At the DFT-PBEsol level, Hg2PbSiP4 (space group I-4) shows a lowest optical phonon at the zone centre (negative if imaginary) of 35.70 cm⁻¹.
At the PET-MAD-S 1.6 (machine-learned potential) level, Sr2Pt4AgP3 (space group P-4m2) shows a lowest optical phonon at the zone centre (negative if imaginary) of 20.91 cm⁻¹.
At the rigid-ion Morse (force field) level, tetragonal calcium zirconate (CaZrO$_{3}$) (space group I4/mcm) shows a lowest optical phonon at the zone centre (negative if imaginary) of -167.3 cm⁻¹.
At the MACE-MPA-0 (machine-learned potential) level, orthorhombic Fe$_{5}$MnPd$_{4}$ (space group Cmmm) shows a lowest optical phonon at the zone centre (negative if imaginary) of 90.52 cm⁻¹.
According to DFT-HSE06, tetragonal ZrPt$_{5}$Ag$_{2}$ (space group I4/mmm) has a lowest optical phonon at the zone centre (negative if imaginary) of 81.47 cm⁻¹.
According to vdW-DF2, tetragonal lithium orthoantimonate (Li$_{3}$SbO$_{4}$) (space group I4/mmm) has a lowest optical phonon at the zone centre (negative if imaginary) of -82.03 cm⁻¹.
At the rVV10 level, cubic carbon diselenide (CSe$_{2}$) (space group Pa$\bar{3}$) (at 1.5 GPa) shows a lowest optical phonon at the zone centre (negative if imaginary) of 32.30 cm⁻¹.
According to EAM (force field), tetragonal Co$_{4}$Mo$_{3}$ (space group I4/mmm) (remark: doubtful: it relaxed to a cell whose proportions differ from the given one's by over 8%) has a lowest optical phonon at the zone centre (negative if imaginary) of 92.42 cm⁻¹.